compound  space group  case  theory  remark  result  lab value
A15 Nb<sub>3</sub>Si (310) surface  -  -  r2SCAN  -  work function Φ 3.95 eV  -
triclinic Sb<sub>8</sub>Se<sub>9</sub>S<sub>3</sub>  P-1, #2  Ni<sub>Sb</sub> defect  r2SCAN+rVV10, against HSE06's band edges  -  donor level below the CBM 1.39 eV; acceptor CTL w.r.t. VBM 0.39 eV; ionization energy of the deepest defect level, measured from the nearer band edge 0.39 eV  -
double perovskite La<sub>2</sub>MgIrO<sub>6</sub>  -  -  PBEsol  -  bulk modulus 159 GPa  -
tetragonal Bi<sub>2</sub>O<sub>2</sub>Te  I4/mmm, #139  Se<sub>O</sub> defect  the study of a defect (r2SCAN, against HSE06's band edges)  -  defect formation energy at mid-gap under the most favorable growth conditions 2.31 eV  -
Hf24SnSi15  Imm2  (011) surface  r2SCAN  -  surface energy per unit area 2.08 J m-2  -
CuInMo2O8  C2/c  carriers: electrons  HSE06  -  HSE06 conduction-band effective mass in the light-mass direction 1.19 m₀; m<sub>e</sub>* (HSE06, heaviest direction) 4.67 m₀; assured m*<sub>DOS</sub>,e (HSE06) 3.09 m₀; HSE06 conduction-band complexity factor 2.4; assured Fermi surface complexity factor for electrons from HSE06 2.4; minimum vertical separation between the two lowest conduction bands near the CBM (HSE06) 0.36 eV  -
rutile (TiO<sub>2</sub>)  -  P<sub>i</sub> defect  the study of a defect (r2SCAN, against HSE06's band edges, with one trapped carrier's self-interaction removed)  -  defect formation energy at mid-gap under the most favorable growth conditions -4.52 eV  -
monoclinic BiO<sub>2</sub>  C2/c, #15  -  HSE06  -  calculated E<sub>g</sub>^dir 2.35 eV; calculated E<sub>g</sub> (with SOC) 2.22 eV; calculated density 8.95 g cm⁻³; formation energy with respect to competing phases 28 meV/atom  optical gap 2.0 eV (monoclinic, powder, UV-Vis diffuse reflectance)
Hf24MnSi15  Imm2  -  PBEsol  the magnetic order is undecided  highest magnetic moment on any atom 1.69 Bohr magnetons; volume magnetization μ<sub>0M</sub> 0.00 T; spin polarization ratio at the Fermi energy (absolute value) 0.00 %; magnetic energy difference ΔE = E<sub>other</sub> − E<sub>FM</sub> (lowest-energy other order) -2 meV per magnetic atom  -
tetragonal Mg<sub>2</sub>CdZnS<sub>4</sub>  I-42m, #121  -  HSE06  -  calculated E<sub>g</sub>^dir 3.50 eV; calculated E<sub>g</sub> (with SOC) 3.48 eV  -
Ca8Mn8AlSi7O32  P1  -  HSE06  the magnetic order is undecided  highest magnetic moment on any atom 4.28 Bohr magnetons; volume magnetization μ<sub>0M</sub> 0.15 T; magnetic energy difference ΔE = E<sub>other</sub> − E<sub>FM</sub> (lowest-energy other order) -7 meV per magnetic atom  -
rhombohedral In<sub>3</sub>GaO<sub>6</sub>  R-3, #148  -  G0W0 with the Bethe-Salpeter equation (from r2SCAN)  estimated for the indirect exciton, with the direct one at 3.23 eV  calculated optical energy gap from BSE on top of G0W0 3.12 eV  -
orthorhombic KSrVO<sub>4</sub>  P2<sub>1</sub>2<sub>1</sub>2<sub>1</sub>, #19  spin-paired calculation  r2SCAN  -  ΔE<sub>f</sub> -2.88 eV per atom  -
Cs24Pr7CrO24  Cm  -  PBEsol  4f moments left out  net spin moment 0.00 μB/atom  -
trigonal UH₂I₂  P-3m1  -  r2SCAN+rVV10  -  V/N 21.1 Å³ per atom  -
orthorhombic BaNd<sub>2</sub>O<sub>4</sub>  Pnma, #62  -  r2SCAN  -  calculated density 6.76 g cm⁻³; formation energy with respect to competing phases -21 meV/atom  -